Simulation summary

At the DFT-PBEsol level, Ga-doped Al Σ5 (310)[001] symmetric tilt grain boundary (fcc) (one solute per 1.01 nm² of boundary area) (remark: the same calculation in r2SCAN missed its lab check) shows a segregation energy from a substitutional site in bulk Al (negative if bound) (most stable site) of -0.18 eV.